Simulation summary

r2SCAN meta-GGA run on TiCo₄Zn [No. 216] finished: interband imaginary permittivity ε″ at 0.5 eV = 95, interband imaginary permittivity ε″ at 0.75 eV = 77, interband imaginary permittivity ε″ at 1 eV = 45, interband imaginary permittivity ε″ at 1.25 eV = 40, interband imaginary permittivity ε″ at 1.5 eV = 33, interband imaginary permittivity ε″ at 2 eV = 25
r2SCAN meta-GGA run on ordered CaGa₁.₅Al₀.₅ [No. 69] finished: interband imaginary permittivity ε″ at 0.5 eV = 16, interband imaginary permittivity ε″ at 0.75 eV = 13, interband imaginary permittivity ε″ at 1 eV = 9.6, interband imaginary permittivity ε″ at 1.25 eV = 5.4, interband imaginary permittivity ε″ at 1.5 eV = 12, interband imaginary permittivity ε″ at 2 eV = 24
r2SCAN meta-GGA run on Y₂Cu₂SnGe [No. 156] finished: interband imaginary permittivity ε″ at 0.5 eV = 1.7, interband imaginary permittivity ε″ at 0.75 eV = 11, interband imaginary permittivity ε″ at 1 eV = 15, interband imaginary permittivity ε″ at 1.25 eV = 14, interband imaginary permittivity ε″ at 1.5 eV = 18, interband imaginary permittivity ε″ at 2 eV = 41
r2SCAN meta-GGA run on Sc4RhZnGa2 [R-3m] finished: interband imaginary permittivity ε″ at 0.5 eV = 59, interband imaginary permittivity ε″ at 0.75 eV = 34, interband imaginary permittivity ε″ at 1 eV = 24, interband imaginary permittivity ε″ at 1.25 eV = 20, interband imaginary permittivity ε″ at 1.5 eV = 16, interband imaginary permittivity ε″ at 2 eV = 15